Computed values

HSE06-D3(BJ) gives the band of the antisymmetric Si-C stretch of CH3 bonded to Si (mixed with the rock of CH3 bonded to Si; one mode per cell) at the reacting site after the step O-H* + SiMe3(NMe2) → O-SiMe3* + HNMe2 on (101) surface of α-cristobalite SiO2 with 4.9 Q³ silanols/nm² (1.6 nm² cell) (remark: not checked against measurements; the product may have lower forms; less sure, as it couples to atoms that were held) an IR band intensity per simulation cell (electric field along the surface normal) of 0.0 km/mol.

r2SCAN with half a core hole predicts that an O atom (neighbours Ga at 1.83 Å (which has 4 O), In at 2.07 Å (4 O), In at 2.13 Å (6 O)) in amorphous In-Ga oxide (In:Ga = 1:2) (defect-free, quenched sample 1, 1 eV broadening, energy scale calibrated to ZnO's measured peak) (remark: such values missed their lab check; a learned potential made the glass) has a photon energy at which the O K-edge absorption cross section first reaches 0.25 Mb of 532.13 eV, a normalized first moment of the O K-edge XAS spectrum over 528–548 eV of 538.61 eV, an O K-edge XAS peak position (1st of 3 peaks) of 533.9 eV, a position of the 2nd of 3 oxygen K-edge absorption peaks of 536.5 eV and an energy of the 3rd of 3 absorption maxima at the oxygen K edge of 540.1 eV.

r2SCAN with HSE06 band edges gives a substitutional vanadium impurity at the Ga site in alpha-Ga2O3 (in the growth that favours it most, with chemical potentials relative to the elements of -2.21 eV for V and -0.7 eV for Ga) (remark: not checked against measurements) an E_f(q = +2, E_F = E_VBM) of -4.99 eV, an E_f(q = +1, E_F = E_VBM) of -2.74 eV, an E_f(q = 0, E_F = E_VBM) of 0.26 eV, an E_f(q = -1, E_F = E_VBM) of 4.94 eV and a defect formation enthalpy with the Fermi energy at midgap of -0.42 eV.

LAK ΔSCF on r2SCAN geometries predicts that a Ti atom (bonded to 3 N at 2.01 to 2.09 Å, 2 O at 2.11 to 2.36 Å and 1 F at 2.56 Å; bonded to the added F; in the electrode's outer plane that the polarization points towards) at interstitial F (2.4 Å into the orthorhombic Hf0.5Zr0.5O2 from the electrode's outer plane that the polarization points towards) in a stack of orthorhombic Hf0.5Zr0.5O2 between TiN(111) electrodes with 5.6 more O per nm² (remark: atoms' shifts narrowly missed their lab check; one small model of the interface; the oxide has a head-to-head domain wall) has a Ti 2p CLS vs. the same atom with the defect absent of -0.06 eV.

PBE0-D3(BJ) on r2SCAN+rVV10 geometries predicts that the reaction Si-O + HBr → Si-Br + H-O of one molecule with one Si-O bond in amorphous-phase MgSiO3 (at one 1.73 Å bond picked as typical, with the attacked Si bonded to 4 O, and the leaving O to 2 Si and 1 Mg at angles of 120° and 132° to the bond) (remark: a learned potential made the glass; the molecule falls apart with no barrier) has a calculated Γ-point electronic gap of the cell in the reaction's final state of 6.23 eV.

TASK predicts that substitutional In on an Si site near the amorphous SiO2/amorphous InGaZnO4 interface (2.1 Å into the amorphous SiO2 from interface 2, at a site bonded to 4 O) (remark: one site in one model; includes a wider rearrangement of the stack; involves a charge at which the stack's own anions bond to each other; not converged with the cell's size; the same calculation in HSE06 missed its lab check) has a trap energy E_T − E_V for the +1/-1 transition, with respect to the a-InGaZnO4 valence band of 0.08 eV.

r2SCAN ΔSCF gives an In atom (with a share of the trapped electrons; neighbours O at 2.12, 2.16 and 2.18 Å; H at 2.01 Å; nearest metal Zn at 2.68 Å; 1.53 Å from the defect) at an O vacancy holding one H (charge -1; as H on metal; the missing O was bonded to 1 In and 3 Zn; nearest metals In at 1.5 Å, Zn at 1.8 Å, Zn at 1.9 Å, Zn at 2.2 Å and In at 3.3 Å) in amorphous In-Zn mixed oxide with a molar In-to-Zn ratio of 1:3 (remark: not checked against measurements; a learned potential made the glass; it may ionize in a larger cell; metals trap two of the electrons, and in HSE06 such forms are almost never as stable as charge +1; without the cell's charged background, about 0.2 eV higher per unit of positive charge) a ΔBE(In 3d) relative to the In mean in the defect-free film of -0.13 eV.

HSE06 predicts that a substitutional B impurity at the C site neighboring a substitutional Be impurity at the Si site (B_C–Be_Si) in 4H-CSi (4H polytype, charge 0, spin 1/2, on the hexagonal site of Si and the quasi-cubic site of C, about Cs symmetry, nucleus: B with 3 Si at 1.93 to 1.96 Å, part of the defect and with the most spin) (remark: this charge is never the stable one; probably depends on the cell's size; in a test radical the isotropic part was over 25% off the all-electron value) has a smallest-magnitude principal value of the ¹¹B hyperfine tensor of -11.0 MHz, a ¹¹B principal hyperfine component A_2 (intermediate in magnitude) of -13.8 MHz, a ¹¹B principal hyperfine component A_zz (largest in magnitude) of 24.2 MHz and a core-polarization contribution to the ¹¹B isotropic hyperfine coupling constant of -15.9 MHz.

HSE06 predicts that a Si vacancy near the interface of SiO2 on Si0.75Ge0.25(110) strained to Si (6.5 Å into the Si0.75Ge0.25 from interface 2, at a site bonded to 2 Ge + 2 Si, Fermi level at the VBM of Si0.75Ge0.25, against Si) (remark: one site in one model; a nearby site is lower; a lower state of another sort isn't counted; not checked against measurements) has an E^f (q = -2) of 4.84 eV.

r2SCAN+rVV10 gives HfO2 (polar orthorhombic Pca2₁) doped with Lu on 6.25% of the cation sublattice and charge-balanced by vacancies on 1.56% of O sites (clamped to the polar phase's (111) plane at -2% biaxial strain, in its own lowest orientation, one quasi-random Hf30Lu2O63 cell) (remark: not checked against measurements) an energy relative to the polar o-phase (Pca2_1) film of -0.7 meV per formula unit.

PBEsol on r2SCAN+rVV10 geometries gives an MFM capacitor at V = 0 (film: Pca21 ZrO2 (111), both electrodes: Ru (0001)) (6 cation planes thick, hcp Ru strained to fit the film, abrupt single-domain model, polarization counted from cubic fluorite, with 1/2 H added for each outermost cation at its top interface, polarized toward the top interface) (remark: not checked against measurements; includes any change in the interface's reconstruction) an energy of H addition to the stoichiometric interface, relative to H2 at 0 K, uncorrected of -0.58 eV per H added.

HSE06 predicts that In interstitial near the amorphous Al2O3/amorphous InGaZn4O7 interface (0.7 Å into the amorphous InGaZn4O7 from interface 2, bonded to 5 O at charge +3, bonded to 5 O at charge +1) (remark: one site in one model; one charge is only metastable; the glass itself may hold the carrier; includes a wider rearrangement of the stack; the defect moves or rebonds away from this site; not converged with the cell's size; this method missed its lab check) has a trap energy E_T − E_V for the +3/+2 transition, with respect to the a-InGaZn4O7 valence band of 3.06 eV, a trap depth below the conduction band of amorphous InGaZn4O7, +3/+2 transition of -0.59 eV, a trap energy E_T − E_V for the +3/+2 transition, with respect to the a-Al2O3 valence band of 3.19 eV, a trap depth below the conduction band of amorphous Al2O3, +3/+2 transition of 2.25 eV, a trap energy E_T − E_V for the +3/+1 transition, with respect to the a-InGaZn4O7 valence band of 2.82 eV and a trap depth below the conduction band of amorphous InGaZn4O7, +3/+1 transition of -0.34 eV.

PBEsol gives a single Sn adatom on bare RuO2(110) (unreacted with the surface) (remark: the same calculation in r2SCAN+rVV10 missed its lab check; the program warned about an electronic state; the slab's magnetism may be an artefact) an E_b = E_slab + E_atom − E_slab+atom of 4.06 eV.

r2SCAN-D4//ωB97X-D3(BJ) gives the reactant complex of the gas-phase protolysis RhCl3 + (CH3)3CNH2 → Rh((CH3)3CNH)Cl2 + HCl (singlet) (remark: not checked against measurements; a ground state's spin is unsure) a H(298 K) − ΣH(free reactants, 298 K) of -177.1 kJ mol⁻¹.

HISS gives a Ga vacancy near the interface of SiO2 on the polar faces of GaN (3.3 Å into the GaN from interface 1, the Ga face, (0001), of GaN against SiO2, at a site bonded to 4 N) (remark: one site in one model; a metastable level in HSE06; the defect moves or rebonds away from this site; the same calculation in HSE06 missed its lab check) a (+3/0) charge transition level above the VBM of GaN of 0.95 eV.

r2SCAN on PBEsol geometries gives Zn_Nb at the 71° mixed 1/2⟨111⟩ dislocation in Nb [#229] (Burgers vector 1/2⟨111⟩, line along ⟨111⟩, glide plane (110), one defect per 8.5 Å of line) (remark: this method missed its lab check in other metals) an E_b to the dislocation, positive if attractive of 0.43 eV.

PBEsol on HSE06 geometries gives a substitutional Se dopant neighboring a substitutional Te dopant (Se_Si–Te_Si) in Si-I (charge +1, spin 1/2, about C3v symmetry, nucleus: Si with 3 Si at 2.33 to 2.34 Å and 1 Se at 2.41 Å, with the most spin, mean of 3 alike) (remark: probably depends on the cell's size; sensitive to the k-mesh) a local spin population from Voronoi analysis of 0.074 electrons.

HSE06 gives Si on C's site near the interface of nitrided SiO2 on the polar faces of 4H-SiC (0.7 Å into the 4H-SiC from interface 1, the Si face, (0001), of 4H-SiC against nitrided SiO2, at a site bonded to 4 Si) (remark: one site in one model; includes a wider rearrangement of the stack; this method missed its lab check) an optical transition level for charge +1 → 0 above E_V of 4H-SiC of 2.13 eV, a structural relaxation energy after vertical charging, q = +1 to q = 0 of 0.79 eV, an optical transition level for charge 0 → +1 above E_V of 4H-SiC of 0.53 eV, a structural relaxation energy after vertical charging, q = 0 to q = +1 of 0.82 eV and a mass-weighted displacement ΔQ between charge states +1 and 0 of 2.7 amu^½ Å.

HSE06 ΔSCF on r2SCAN geometries gives Se on Zn's site in zinc-blende ZnSe [F-43m] (charge 0, atom: Zn with 4 Se at 2.37 to 2.49 Å, 4.7 Å from the defect) (remark: such values missed their lab check, which had only other elements) an E_B(Zn 2p) − E_B(Zn 2p, perfect crystal) of -0.26 eV.

G0W0@ωB97X-D3(BJ)//ωB97X-D3(BJ) gives gaseous LaCl3(OH2) (name: aquatrichlorolanthanum) (remark: not checked against measurements) an E_B of occupied level 7 (numbered from the HOMO, degenerate levels grouped) of 21.3 eV, an E_B of occupied level 8 (numbered from the HOMO, degenerate levels grouped) of 23.0 eV, an E_B of occupied level 9 (numbered from the HOMO, degenerate levels grouped) of 23.6 eV, an E_B of occupied level 10 (numbered from the HOMO, degenerate levels grouped) of 26.9 eV, an E_B of occupied level 11 (numbered from the HOMO, degenerate levels grouped) of 27.1 eV and an E_B of occupied level 12 (numbered from the HOMO, degenerate levels grouped) of 35.0 eV.

PBEsol predicts that the band of the antisymmetric N-C stretch of CH3 bonded to N (mixed with the rock of CH3 bonded to N; the higher in wavenumber of 2 such; one mode per cell) at the reacting site after the step SiMe3(NMe2) → SiMe3* + NMe2* on uncovered (110) face of tungsten (1.1 nm² cell) (remark: not checked against measurements; the product may have lower forms) has an IR band intensity per simulation cell (electric field along the surface normal) of 0.0 km/mol.

ωB97M(2) with measured sublimation enthalpies gives the reaction Co(iPr-amd)2(g) + CH3OH(g) → Co(s) + 2 HiPr-amd(g) + HCHO(g) (HiPr-amd: N,N'-diisopropylacetamidine, iPr-amd: N,N'-diisopropylacetamidinate) (remark: the same calculation in ωB97M-V missed its lab check) a ΔH_r at 298 K of 0.03 eV.

r2SCAN gives NZr [#225] (in shear on (110) along [1-10], other stresses relaxed) a G (small strain) of 209 GPa.

r2SCAN+rVV10 predicts that the reaction AlCH3(g) → AlCH3* (adsorption of a growth species) on H-covered AlN(000-1) (H on three top atoms in four, 1.00 nm² cell) (remark: includes a rearrangement of the surface) has a change in the cell's outward dipole (with the molecule adsorbed, from the slab before adsorption) of -0.79 e Å.